{"formula": "monoclinic HfO2", "sg": "P21/c", "case": "Ba on Hf's site next to Sn on Hf's site, charge -1, spin 1/2, about C1 symmetry, nucleus: Ba with 8 O at 2.38 to 3.21 Å, part of the defect, 4.43 Å from the atom with the most spin", "xc": "DD-PBE0 on HSE06 geometries", "remark": "the isotropic part lacks core polarization", "isotropic ¹³⁷Ba hyperfine coupling a [MHz]": 79.8, "axial ¹³⁷Ba hyperfine coupling b (A∥ = a + 2b) [MHz]": 24.5}